InH2F (space group P4/mmm), S substituting for F, 1 in 8 | LDA (remark: doubtful: it includes the strain energy of another functional's geometry) | substitution energy 3.9 eV
tetragonal ZrTi$_{2}$N$_{2}$O (space group I4mm) | r²SCAN | volume 11 Å³/atom